crystal  system  functional  remark  result
amorphous SiO2 with 4.1 OH per nm²  reaction benzotriazole → C6H4N3* + H* (by N-H scission, opening one of the surface's Si-O bonds), 1.45 nm² cell  rev-vdW-DF2//r2SCAN+rVV10  r2SCAN+rVV10 missed its lab check on barriers; one patch of a glass that a learned potential made; the slab has a lower form  activation energy E<sub>a</sub> referenced to the adsorbed state 1.81 eV; apparent barrier (transition state vs. separated reactants) 0.42 eV
adsorbate-free Ru(0001)  I atom (bonded to 3 Ru of the surface; one of 2 alike) of reacted SiH2I2 (split into Si (on Ru), 2 × H (on Ru) and 2 × I (on Ru)), surface coverage 0.99 nm⁻²  PBEsol ΔSCF on r2SCAN+rVV10 geometries  its lab check passed, but had no case like this; other products may be lower  I 3d5/2 core-level binding energy (CLBE, Fermi-level reference, aligned to one measured peak) 619.95 eV
amorphous InGaZnO<sub>4</sub>  O atom (neighbours Ga at 1.97 Å (which has 4 O), Zn at 2.03 Å (5 O), In at 2.09 Å (5 O), In at 2.33 Å (4 O); 2.39 Å from the defect) at an O vacancy (charge 0; the missing O was bonded to 1 In, 2 Ga and 1 Zn; nearest metals In at 1.6 Å, Zn at 2.0 Å, Ga at 2.3 Å, Ga at 2.5 Å and Ga at 2.8 Å), broadening width 1 eV, energies corrected to reproduce the experimental peak in ZnO  r2SCAN with a full core hole  such values missed their lab check; a learned potential made the glass  oxygen K-edge XAS onset (0.25 Mb cross-section threshold) 531.66 eV; O K-edge XAS intensity-weighted average energy (IWAE, 528–548 eV) 538.82 eV; location of the 1st of 3 maxima in the O K-edge absorption cross-section 534.3 eV; O K-edge absorption peak energy (2nd of 3 peaks) 538.5 eV; O K-edge XANES peak position (peak 3 of 3) 542.8 eV
pyridine adsorbed on hydroxylated bixbyite In2O3(111), with 3.4 bridging OH per nm²  not dissociated, surface concentration 0.56E14 cm-2  ωB97M-V//r2SCAN+rVV10  not checked against measurements  adsorption energy E<sub>ads</sub> (negative = exothermic) -1.19 eV